Computed values

| compound | case | theory | remark | enthalpy change of the reaction at 298 K [kJ mol⁻¹] |
|---|---|---|---|---|
| the gas-phase reaction WCl5 + Si(CH3)(OSiH3)3 → W(CH3)Cl4 + SiCl(OSiH3)3 | second reactant: a molecular model of a methyl; surface modeled: a low-k organosilicate | PW6B95-D3(BJ)//ωB97X-D3(BJ) | not checked against measurements; strong spin-orbit coupling is left out | 7.1 |